First-principles data

Compound  Symmetry  Method  Lattice parameter a [angstrom]  b-axis lattice constant [angstrom]  c-axis length [angstrom]  Crystallographic density D$_x$ [g/cm3]  Mean nearest-neighbour distance [angstrom]  Cell angle beta (conventional cell) [degrees]
Cu$_2$NI  C2, #5  DFT (PBEsol)  5.058  5.064  6.532  5.762  2.028  112.6